Calculated properties

Formula  Symmetry  System  Functional  Remark  Result
Mg$_5$ZnO$_6$  C2/m, monoclinic  (100) surface plane, 12.7 Å thin film  DFT-PBE  doubtful: it includes the strain energy of another functional's geometry  surface energy 0.95 J/m²
HfZr2CN2  I4mm  (110) surface, 6.9 Å film  DFT-PBE  -  surface energy 1.44 J/m²
Th$_3$B$_2$C$_3$  P2/m, monoclinic  O atom occupying a B lattice site (OB), on 1 of 8 sublattice sites  DFT-r2SCAN  -  substitution energy -1.72 eV
HfSn$_3$Se$_8$  P-3m1, trigonal  2D sheet, 3 ML  PBE+D3(BJ)  -  calculated smallest direct gap 0.368 eV